We ran GGA-PBEsol on the (110) surface of HfTa4Ir5 in P4/mmm (8.1 Å film) and found that its surface energy σ is 2.97 J m⁻².
We ran PET-MAD-S 1.6+D3(BJ) (machine-learned potential) on a (100)-oriented surface of orthorhombic Ga5N2P2As in Imm2, No. 44 (film 3.6 angstroms in thickness) and found that its surface energy σ is 0.77 J m⁻².
When a (11-20)-oriented surface of trigonal GaB2P2Sb in P3m1, No. 156 (film 3.6 angstroms in thickness) is calculated with HSEsol (remark: doubtful: it includes the strain energy of another functional's geometry), the surface energy σ is 0.74 J m⁻².
When the (110) surface of Pd2AgSn in Fm-3m (9.0 Å film) is calculated with rev-vdW-DF2 (remark: doubtful: it includes the strain energy of another functional's geometry), the surface energy σ is 1.07 J m⁻².
When the (100) surface of CaAgCuSi2 in I-4m2 (8.2 Å film) is calculated with SCAN+rVV10 (remark: doubtful: it includes the strain energy of another functional's geometry), the surface energy σ is 1.31 J m⁻².
When a (110)-oriented surface of orthorhombic RbKAuAs in Ama2, No. 40 (film 4.9 angstroms in thickness) is calculated with HSE (remark: doubtful: it includes the strain energy of another functional's geometry), the surface energy σ is 0.39 J m⁻².
When a (010)-oriented surface of orthorhombic IrPdSi2 in Pmc2_1, No. 26 (film 12.1 angstroms in thickness) is calculated with HSEsol (remark: doubtful: it includes the strain energy of another functional's geometry), the surface energy σ is 2.16 J m⁻².
When a (0001)-oriented surface of rhombohedral Ti2Mo5 in R-3m, No. 166 (film 19.1 angstroms in thickness) is calculated with EAM (force field), the surface energy σ is 2.46 J m⁻².